Simulation summary

At the WC level, Y2Nb2C3(110) [C2/m] (slab thickness = 9.7 Å) (remark: doubtful: it includes the strain energy of another functional's geometry) shows a surface energy of 2.24 J/m2.

At the HSE06 level, InAl4As3Sb2(100) [C2] (slab thickness = 18.8 Å) shows a surface energy of 1.17 J/m2.